Computed values

DFT (PBEsol) predicts that cubic niobium nickel silicide NbNiSi (F-43m, No. 216) has a lattice parameter a of 5.614 Å, a mass density of 6.744 g cm⁻³ and a ⟨d<sub>NN</sub>⟩ of 2.431 Å.
PET-MAD-S 1.6 (machine-learned potential) predicts that tetragonal cadmium zinc nitride Cd<sub>2</sub>ZnN<sub>2</sub> (I4/mmm, No. 139) has a G<sub>Hill</sub> of 40.30 GPa, a Young's modulus E in the Hill approximation of 108.2 GPa, an elastic modulus C<sub>11</sub> of 198.5 GPa, an elastic modulus C<sub>12</sub> of 77.30 GPa, an elastic modulus C<sub>13</sub> of 64.52 GPa and an elastic modulus C<sub>33</sub> of 222.0 GPa.
DFT (PBEsol) gives orthorhombic tantalum tungsten arsenide TaWAs<sub>2</sub> (Pmm2, No. 25) (biaxially strained by -3.6% in the (100) plane) (remark: without LO-TO splitting) a highest Γ-point phonon frequency of 290 1/cm.
DFT (PBEsol) predicts that an ultrathin sheet of tin selenide SnSe has an electron affinity (EA) of 3.49 eV.